Simulation summary

We ran PBEsol+DMFT on the (100) surface plane of HfTi2O (Cmmm) (6.9 Å film) and found that its largest lasting moment of a d shell in the paramagnet is 0.322 μB, its largest instantaneous moment of a d shell is 1.614 μB and its mass enhancement of the quasiparticles is 1.256.
When Hf_Zr in ZrMoO4 (I41/amd) (1 in 4) is calculated with PBEsol+DMFT, the largest lasting moment of a d shell in the paramagnet is 1.886 μB and the largest instantaneous moment of a d shell is 2.207 μB.
When the (101) surface plane of Mn2FeB2 (P4/mbm) (6.4 Å film) is calculated with PBEsol+DMFT, the largest lasting moment of a d shell in the paramagnet is 3.412 μB and the largest instantaneous moment of a d shell is 3.603 μB.
We ran PBEsol+DMFT on V_O^0 (next to 3 Mg and 3 Ni) in Mg5Ni3O8 (R-3m) (32-atom cell) and found that its largest lasting moment of a d shell in the paramagnet is 1.890 μB and its largest instantaneous moment of a d shell is 1.917 μB.
We ran PBEsol+DMFT on PdNi4AlP (P4/mmm) and found that its largest lasting moment of a d shell in the paramagnet is 0.026 μB and its largest instantaneous moment of a d shell is 0.983 μB.
When F_O (site 3 of 3) in NaFeSe2O8 (C2/m) (1 in 24) is calculated with PBEsol+DMFT, the largest lasting moment of a d shell in the paramagnet is 4.747 μB and the largest instantaneous moment of a d shell is 4.772 μB.
We ran PBEsol+DMFT on the (110) surface plane of CoV (Pm-3m) (10.1 Å film) and found that its largest lasting moment of a d shell in the paramagnet is 0.920 μB, its largest instantaneous moment of a d shell is 2.202 μB and its mass enhancement of the quasiparticles is 2.135.
We ran PBEsol+DMFT on Al_Cu in Sr2CuF6 (Cmce) (1 in 4) and found that its largest lasting moment of a d shell in the paramagnet is 0.961 μB and its largest instantaneous moment of a d shell is 0.987 μB.
When SrMn2F6 (C2/m) is calculated with PBEsol+DMFT (remark: not the ground state), the largest lasting moment of a d shell in the paramagnet is 4.918 μB and the largest instantaneous moment of a d shell is 4.926 μB.
When CsRh2As2 (I4/mmm) is calculated with PBEsol+DMFT, the largest lasting moment of a d shell in the paramagnet is 0.038 μB, the largest instantaneous moment of a d shell is 1.223 μB and the mass enhancement of the quasiparticles is 1.059.
We ran PBEsol+DMFT on V_N^0 in MnHgC4N4S4 (P1) (28-atom cell) and found that its largest lasting moment of a d shell in the paramagnet is 4.708 μB and its largest instantaneous moment of a d shell is 4.740 μB.
We ran PBEsol+DMFT on V_Pt^0 (next to 8 Pt and 4 W) in WPt6Ni (P4/mmm) (32-atom cell) and found that its largest lasting moment of a d shell in the paramagnet is 0.648 μB and its largest instantaneous moment of a d shell is 1.036 μB.
When Ga_Si (site 2 of 3) in YFe6Si6 (P6/mmm) (1 in 18) is calculated with PBEsol+DMFT, the largest lasting moment of a d shell in the paramagnet is 1.009 μB and the largest instantaneous moment of a d shell is 1.942 μB.
When O_N in manganese carbodiimide (R-3m) (1 in 16) is calculated with PBEsol+DMFT, the largest lasting moment of a d shell in the paramagnet is 4.758 μB and the largest instantaneous moment of a d shell is 4.783 μB.
When Mo_Cr in CrRh2Sb (I4/mmm) (1 in 8) is calculated with PBEsol+DMFT, the largest lasting moment of a d shell in the paramagnet is 3.900 μB and the largest instantaneous moment of a d shell is 4.059 μB.
We ran PBEsol+DMFT on Hf3FeCo2 (P-3m1) and found that its largest lasting moment of a d shell in the paramagnet is 0.614 μB and its largest instantaneous moment of a d shell is 1.717 μB.
When W_Al (next to 8 Al and 4 Ti) in r-TiAl2 (1 in 16) is calculated with PBEsol+DMFT, the largest lasting moment of a d shell in the paramagnet is 0.140 μB and the largest instantaneous moment of a d shell is 1.652 μB.
We ran PBEsol+DMFT on TaNbVO6 (Cm) and found that its largest lasting moment of a d shell in the paramagnet is 2.956 μB and its largest instantaneous moment of a d shell is 3.022 μB.
When a neutral Nb-on-As antisite in AsNbO4 (P-1) (36-atom cell) is calculated with PBEsol+DMFT, the largest lasting moment of a d shell in the paramagnet is 1.136 μB and the largest instantaneous moment of a d shell is 1.728 μB.
We ran PBEsol+DMFT on Au_Mn in cesium tetrachloromanganate(II) (C2/m) (1 in 4) and found that its largest lasting moment of a d shell in the paramagnet is 4.862 μB and its largest instantaneous moment of a d shell is 4.875 μB.
When the (001) surface plane of oP10-chromium tetraboride (4.2 Å film) is calculated with PBEsol+DMFT, the largest lasting moment of a d shell in the paramagnet is 1.434 μB and the largest instantaneous moment of a d shell is 2.310 μB.
When La2PdPtPAsO2 (Pmm2) is calculated with PBEsol+DMFT, the largest lasting moment of a d shell in the paramagnet is 0.031 μB, the largest instantaneous moment of a d shell is 0.783 μB and the mass enhancement of the quasiparticles is 1.010.
We ran PBEsol+DMFT on the (001) surface of CaCuO2 (Cmcm) (7.7 Å film) and found that its largest lasting moment of a d shell in the paramagnet is 0.000 μB and its largest instantaneous moment of a d shell is 0.864 μB.
We ran PBEsol+DMFT on the (100) surface plane of ScFe4As2 (P42/mnm) (10.4 Å film) and found that its largest lasting moment of a d shell in the paramagnet is 2.293 μB and its largest instantaneous moment of a d shell is 2.599 μB.
We ran PBEsol+DMFT on a neutral Co vacancy in Rh3CoGa4 (P4/mmm) (32-atom cell) and found that its largest lasting moment of a d shell in the paramagnet is 0.341 μB and its largest instantaneous moment of a d shell is 1.442 μB.
We ran PBEsol+DMFT on N substituting for O (4-fold site) in KCrS2O8 (P-3) (1 in 24) and found that its largest lasting moment of a d shell in the paramagnet is 2.944 μB and its largest instantaneous moment of a d shell is 3.088 μB.
We ran PBEsol+DMFT on Hf2ZrPd4As4 (I-42m) and found that its largest lasting moment of a d shell in the paramagnet is 0.009 μB and its largest instantaneous moment of a d shell is 0.824 μB.
We ran PBEsol+DMFT on MgNi3 (P63/mmc) and found that its largest lasting moment of a d shell in the paramagnet is 0.228 μB, its largest instantaneous moment of a d shell is 0.973 μB and its mass enhancement of the quasiparticles is 2.021.
When Cl_S (site 2 of 3) in WVS3Se (Imm2) (1 in 12) is calculated with PBEsol+DMFT, the largest lasting moment of a d shell in the paramagnet is 0.547 μB and the largest instantaneous moment of a d shell is 1.875 μB.
When In_Cr (site 2 of 2) in TiCrN2 (P-3m1) (1 in 12) is calculated with PBEsol+DMFT (remark: not the ground state), the largest lasting moment of a d shell in the paramagnet is 2.950 μB and the largest instantaneous moment of a d shell is 3.164 μB.
We ran PBEsol+DMFT on Pt_Co (4-fold site) in FeCo6P4 (P-6m2) (1 in 18) (remark: not the ground state) and found that its largest lasting moment of a d shell in the paramagnet is 2.433 μB and its largest instantaneous moment of a d shell is 2.647 μB.
We ran PBEsol+DMFT on Pt2NiCuAl4 (P4mm) and found that its largest lasting moment of a d shell in the paramagnet is 0.039 μB, its largest instantaneous moment of a d shell is 0.914 μB and its mass enhancement of the quasiparticles is 1.028.